First-principles data

1. InGa2As3 (C2221), (110) surface, 16.5 Å film: r2SCAN+SOC (remark: doubtful: it includes the strain energy of another functional's geometry) surface energy per unit area 0.92 J m-2
2. CdHg3ZnSe5 (Imm2), neutral Zn-on-Hg antisite (site 1 of 3), 30-atom cell: M05-2X computed widest gap in the density of states around E_F 2.808 eV, computed E_gap (HOMO-LUMO) 2.808 eV